r2SCAN gives He$_{\mathrm{i}}$ in CeTaC$_2$ (C2/m) a binding energy of a single interstitial He atom of -2.21 eV, an effective volume of one added helium atom of 6.1 Å3 and a change in total magnetization of the cell upon insertion of one He atom of 0.00 μB.